First-principles data

SiHMe3 adsorbed on bare β-Ga2O3(010), coverage 0.73 per nm², intact by r²SCAN+rVV10 (remark: the surface is metastable, as it has a lower form; at best metastable, as a reacted form is lower in r2SCAN+rVV10) => min. d(H–Ga), adsorbate H to surface Ga 1.75 Å, largest change in Si-H bond length on adsorption 0.056 Å, largest change in Si-C bond length on adsorption -0.019 Å